First-principles data

SnSi$_9$ (space group No. 82), (341)-oriented surface by r2SCAN (remark: may be polar) → surface energy 1.45 J/m2